{"compound": "monoclinic BiSbTe3", "space_group": "C2/m", "method": "vdW-DF-cx", "remark": "doubtful: it includes the strain energy of another functional's geometry", "formation energy [eV/atom]": -0.17}
{"compound": "orthorhombic Ga5AsSb4", "space_group": "Imm2", "method": "PBE", "formation energy [eV/atom]": -0.19}